DFT results

CsRuSe2 (space group C2/c) | r2SCAN+rVV10 | effective mass of electrons along the crystallographic b axis 2.6 m_0 | electron effective mass at 12° from the a axis 3.3 m_0 | conduction-band effective mass at 12° from the normal to the (001) plane 4.2 m_0
inverse spinel Zn2SnO4 (space group Imma) | DFT-r2SCAN | effective electron mass in the c direction 0.25 m_0 | effective mass of electrons along the crystallographic b axis 0.25 m_0 | electron effective mass m_e* along the a direction 0.25 m_0 [lab value: Zn2SnO4 (Fd-3m): electron mass 0.23 m_e]
YScO2S (space group P21/m) | DFT-r2SCAN | electron effective mass m_e* at 8° from c 0.73 m_0 | electron effective mass m* along a direction tilted 8° from the reciprocal axis a* 0.99 m_0 | effective mass of electrons along the crystallographic b axis 1.0 m_0
MnGaTeO6 (space group C2/c) | r2SCAN+U | electron effective mass m_e* at 18° to [101] 0.56 m_0 | electron effective mass m_e* at 14° to [10−1] 2.6 m_0 | effective mass of electrons along the crystallographic b axis 3.2 m_0
Cs2NiP2S6 (space group P21/c) | r2SCAN+rVV10 | electron effective mass at 4° from the a axis 16 m_0
wurtz-stannite Li2CdGeO4 | DFT-r2SCAN | electron effective mass m_e* along the a direction 0.33 m_0 | effective electron mass in the c direction 0.39 m_0 | effective mass of electrons along the crystallographic b axis 0.41 m_0
LiHgInF6 (space group P42nm) | DFT-r2SCAN | electron mass m* in the basal (ab) plane 0.56 m_0 | effective electron mass in the c direction 0.54 m_0
Tm2NpN4 (space group Pbam) | DFT-r2SCAN | effective electron mass in the c direction 0.88 m_0 | electron effective mass m_e* along the a direction 0.92 m_0 | effective mass of electrons along the crystallographic b axis 9.9 m_0
C17H11BCl2F2N2O2 (space group P-1) | r2SCAN+rVV10 | electron effective mass m_e* at 17° to [1−1−1] 5.9 m_0 | electron effective mass m_e* at 20° to [01−1] 7.4 m_0 | electron effective mass m* along a direction tilted 26° from the reciprocal axis a* 29 m_0
AgBr2Cl6 (space group C2/c) | r2SCAN+rVV10 | conduction-band effective mass at 4° from the normal to the (001) plane 11 m_0 | effective mass of electrons along the crystallographic b axis 25 m_0
CsPdCr2O8 (space group P-3) | DFT-r2SCAN | electron mass m* in the basal (ab) plane 2.6 m_0
Ba5Ru2O9Cl2 (space group P63/mmc) | DFT-r2SCAN | electron mass m* in the basal (ab) plane 2.5 m_0
Cs2MgGeO4 (space group Pc) | DFT-r2SCAN | electron effective mass at 3° from the a axis 0.39 m_0 | effective mass of electrons in the plane perpendicular to that direction 0.38 m_0
BeZnSi2P4 (space group I-4) | DFT-r2SCAN | electron mass m* in the basal (ab) plane 0.37 m_0 | effective electron mass in the c direction 0.35 m_0
Li4I3Br (space group Pmn21) | r2SCAN+rVV10 | effective electron mass in the c direction 0.37 m_0 | effective mass of electrons along the crystallographic b axis 0.38 m_0 | electron effective mass m_e* along the a direction 0.38 m_0
Ca3Zn(SeO3)4 (space group I41/a) | DFT-r2SCAN | electron mass m* in the basal (ab) plane 2.3 m_0 | effective electron mass in the c direction 3.5 m_0